Computed values

At the SevenNet-l3i5 (machine-learned potential) level, In2GaAlS5O in Cm (-1.2% uniaxial strain along [010]) shows a strain energy of 0.847 meV atom⁻¹ and an applied uniaxial stress (σ > 0 for tension) of -1.145 GPa. At the MACE-MPA-0 (machine-learned potential) level, a sheet of MoReS4 (+1.6% biaxial strain in its plane) shows a strain energy of 9.518 meV atom⁻¹ and a mean normal membrane stress (tension positive) of 3.047 N/m.